Simulation summary

CCSD(T)//ωB97X-D3(BJ) run on electron-induced dipolar dissociation of gaseous AlH(SH) into AlH⁺ and SH⁻ (remark: not checked against measurements) finished: thermochemical threshold energy at 0 K = 8.62 eV
CCSD(T)//ωB97X-D3(BJ) run on gas-phase negative ion formation via e⁻ + WHF₂ → WHF + F⁻ (remark: not checked against measurements; a ground state's spin is unsure) finished: thermochemical threshold energy at 0 K = 2.50 eV
ωB97M-V//ωB97X-D3(BJ) run on gas-phase electron-impact dissociative ionization e + Al(O₂CH)₂ → Al(O₂CH)⁺ + O₂CH + 2e (remark: not checked against measurements) finished: thermochemical threshold energy at 0 K = 12.07 eV
r²SCAN-D4//ωB97X-D3(BJ) run on the gas-phase dissociative electron attachment e⁻ + TaCl3(NEtMe) → TaCl2(NEtMe) + Cl⁻ (remark: not checked against measurements; a ground state's spin is unsure) finished: thermochemical threshold energy at 0 K = 1.15 eV
r²SCAN-D4//ωB97X-D3(BJ) run on gas-phase ion-pair formation e⁻ + C2F5COF → C2F5⁺ + FCO⁻ (much stretched) + e⁻, parent molecule: pentafluoropropionyl fluoride (remark: not checked against measurements) finished: thermochemical threshold energy at 0 K = 10.62 eV
PBE0-D3(BJ)//ωB97X-D3(BJ) run on gas-phase dissociative ionization e⁻ + SrMe2 → SrMe⁺ + CH3 + 2 e⁻ (remark: not checked against measurements) finished: thermochemical threshold energy at 0 K = 7.05 eV
ωB97M-V//ωB97X-D3(BJ) run on gas-phase ion-pair formation e⁻ + IrMe → Ir⁻ + CH3⁺ + e⁻ (remark: not checked against measurements) finished: thermochemical threshold energy at 0 K = 11.19 eV
B2GP-PLYP-D3(BJ)//ωB97X-D3(BJ) run on gas-phase ion-pair formation e⁻ + Me2CO → CH3CO⁺ + CH3⁻ + e⁻, parent molecule: acetone (remark: not checked against measurements) finished: thermochemical threshold energy at 0 K = 10.44 eV